DFT results

Task: estimate the B3LYP-D4/C-PCM with 12 explicit outer waters result for [Al(C₆H₄O₂)(H₂O)₄]+ in water (octahedral, singlet, ligand bound by 2 phenolic O; ligand, in any protonation state: catecholate).
Answer: mean bond length from Al to the ligand's phenolic O 1.881 Å, average Al–Ow bond distance 1.932 Å, number of H-bonds donated by the solute to the outer waters 8 and count of accepted hydrogen bonds from outer-sphere water 4